DFT results

Task: estimate the DFT-r2SCAN result for Al2CTe (#122).
Answer: elastic-constant Debye temperature TD 464.3 K

Task: estimate the optB88-vdW result for Sn2Ge3 (#44).
Answer: E_f 0.06 eV per atom

Q: What does PET-OMAD-S (machine-learned potential) give for MgPt2Al (P4/mmm)?
A: The volume per atom is 14.7 Å³/atom.

Task: estimate the HSE12s result for Sc8Zr2ZnHg (I4/mmm).
Answer: volume per atom 23.6 Å³/atom

Task: estimate the SevenNet-l3i5 (machine-learned potential) result for Li2BaTiO4 (I-42m) (remark: without LO-TO splitting).
Answer: highest-frequency Γ mode without LO–TO splitting 704 cm-1

Q: What does DFT-HSE06 give for HfZr2PbO8 (#121) (7.5 GPa)?
A: The computed direct band gap is 3.783 eV.

Task: estimate the DFT-HSE06 result for AgSc2AsSe2 (I-4m2) (+1% uniaxial strain along [100]).
Answer: computed energy gap 1.92 eV

Q: What does PET-OMat-S (machine-learned potential) give for NaAgYInI6 (#146)?
A: The elastic-constant Debye temperature TD is 91.77 K.

Q: What does DFT-PBEsol give for GaAl2As3 (#20) (remark: without LO-TO splitting)?
A: The highest-frequency Γ mode without LO–TO splitting is 377 cm-1.

Q: What does r²SCAN+D3(BJ) give for ZrS2 (C2/m)?
A: The cell length a is 6.361 Å, the length of lattice vector b is 3.674 Å, the ρ_calc is 3.738 g/cm^3, the average nearest-neighbor distance is 2.563 Å and the average distance from Zr to its 6 nearest neighbors is 2.563 Å.
Experiment gives ZrS2 (hexagonal, P-3m1) a density of 3.82 g/cm³ (298 K).

Q: What does rVV10 give for CoRh3O8 (#166)?
A: The E_f is -0.83 eV per atom.

Q: What does SevenNet-l3i5 (machine-learned potential) give for CaRuNiGa2 (#119)?
A: The E_f is -0.36 eV per atom.

Task: estimate the DFT-PBEsol result for Mg3CdS4 (#215).
Answer: volume per atom 23.1 Å³/atom

Task: estimate the DFT-PBEsol result for Al4PAs3 (#115) (under biaxial strain of +3% in the (001) plane) (remark: without LO-TO splitting).
Answer: highest-frequency Γ mode without LO–TO splitting 403 cm-1

Q: What does DFT-HSE06 give for ZrPdAuZn (#216) (remark: doubtful: it includes the strain energy of another functional's geometry)?
A: The E_f is -0.63 eV per atom.

Task: estimate the DFT-HSE06 result for InAl3P2Sb2 (P-4m2).
Answer: elastic tensor component C13 49.11 GPa, elastic tensor component C33 99.37 GPa, elastic tensor component C44 46.63 GPa, ν_VRH 0.265, Vickers hardness (empirical model) 5.579 GPa and longitudinal sound velocity vl (polycrystalline) 5.370 km/s